{"formula": "WAl12", "sg": "Im-3, #204", "case": "Cu substitutional on Al (Cu_Al), sublattice concentration 1/48", "xc": "PET-OMat-S (machine-learned potential)", "substitution energy [eV]": 0.41}